Calculated properties

| crystal | case | method | length of its Si-Si bond to the surface (before the kick) [Å] | mean Si-F bond length within the group (before the kick) [Å] | net Bader charge on the group before the kick [e] |
|---|---|---|---|---|---|
| (100)-oriented Si (2×1 reconstruction, starting termination of one H per dimer atom, subsequent HF uptake of 2.5 nm⁻²) | recoil ejection of SiF3 from the surface, recoil group: whole SiF3, direction: outward normal, surface attachment: 1 Si-Si bond, depth of group's Si below highest atom: 0.93 Å, cell: 1.18 nm², temperature: 0 K | r2SCAN | 2.35 | 1.60 | -0.41 |